Crystal & Space group & Theory & Remark & Energy of mixing from KBaHgBi and KBaHgSb in the F-43m structure [meV/atom] \\
\hline
K$_{2}$Ba$_{2}$Hg$_{2}$BiSb & No. 115 & r2SCAN+D3(BJ) & doubtful: it includes the strain energy of another functional's geometry & 0.087 \\